Compound, Symmetry, System, Method, Result
Fe2PtNi2, "R-3m, #166", using the Fe2CoNi2 cell parameters, GGA-PBEsol, average nearest-neighbor distance ⟨dNN⟩ 2.397 Å; average Pt-site bond length (12 nearest neighbors) 2.540 Å
MgZnSnSe4, I-4, +1.5% shear strain between [001] and [100], GGA-PBEsol, average nearest-neighbor distance ⟨dNN⟩ 2.483 Å; shortest bond length from Sn to its first coordination sphere 2.553 Å; distance from Sn to its farthest first-shell neighbor 2.558 Å
HfPtS2Se2, -, "sheet, +3.2% biaxial strain in its plane", r²SCAN, average nearest-neighbor distance ⟨dNN⟩ 2.496 Å; thickness t measured between outermost atomic centres 2.992 Å; shortest bond length from Pt to its first coordination sphere 2.445 Å; distance from Pt to its farthest first-shell neighbor 2.543 Å
wurtzite magnesia, -, "(11-20) plane strained biaxially by +3%, remaining dimensions unchanged", GGA-PBEsol, average nearest-neighbor distance ⟨dNN⟩ 2.011 Å; shortest bond length from O to its first coordination sphere 2.011 Å; distance from O to its farthest first-shell neighbor 2.024 Å
AgCuCoSn, "Pmm2, #25", +4.5% [010]/[100] shear strain, GGA-PBEsol, average nearest-neighbor distance ⟨dNN⟩ 2.618 Å; shortest bond length from Ag to its first coordination sphere 2.722 Å; distance from Ag to its farthest first-shell neighbor 2.963 Å
copper(II) oxide, "P4/nmm, #129", using the SnO cell parameters, rev-vdW-DF2, average nearest-neighbor distance ⟨dNN⟩ 1.944 Å; average Cu-site bond length (4 nearest neighbors) 1.944 Å
W2Co, Fmmm, on the lattice of Fe2Co, GGA-PBEsol, average nearest-neighbor distance ⟨dNN⟩ 2.338 Å; average W-site bond length (8 nearest neighbors) 2.448 Å
MoPt2-type VNi2, -, "uniaxial ε_[010] = -3%, ε⊥ = 0", GGA-PBEsol, average nearest-neighbor distance ⟨dNN⟩ 2.454 Å; shortest bond length from Ni to its first coordination sphere 2.452 Å; distance from Ni to its farthest first-shell neighbor 2.509 Å